Simulation summary

r²SCAN predicts that monoclinic BaFe₇Sc₁₅InS₃₂ (space group Cm) has an average volume per atom of 21 Å^3/atom.
r²SCAN gives monoclinic ScTiNiSi₂ (space group C2/m) an average volume per atom of 15 Å^3/atom.
r2SCAN+U, scaled to measurement predicts that triclinic Li₂Cu₂Mg₂PH₄Cl₉ (space group P1) has a Mn²⁺ emission energy (r2SCAN+U) of 1.94 eV.
r²SCAN gives orthorhombic Cs₂MgO₂ (space group Ibam) a ΔHf of -1.8 eV atom⁻¹.
r²SCAN gives Li2CdSiO4 (space group I-42m) a crystal density of 4.21 g cm⁻³ and a cohesive energy (E_coh) of 4.89 eV atom⁻¹.
r²SCAN predicts that HfZrO4 (space group P21) has a crystal density of 7.92 g cm⁻³, an energy above the convex hull of competing phases of 0 meV/atom and a cohesive energy (E_coh) of 7.67 eV atom⁻¹.
r2SCAN+rVV10 gives the (0001) facet of trigonal Bi₂TeS₂ (space group P321) an ionization potential of 6.4 eV.
r²SCAN gives triclinic Pt₄Cu₈Be₃₆H (space group P1) (no spin) an average volume per atom of 9 Å^3/atom.